DFT results

monoclinic Y<sub>2</sub>ZrAu<sub>6</sub> in C2/m, #12
functional: r2SCAN meta-GGA
mean Bader basin volume (Y): 14.2 Å³
mean Bader basin volume (Zr): 13.9 Å³
mean Bader basin volume (Au): 23.6 Å³

orthorhombic SnTaV<sub>2</sub>O<sub>8</sub> in Cmmm, #65
functional: r2SCAN+U
site moments (V): 1.25 μB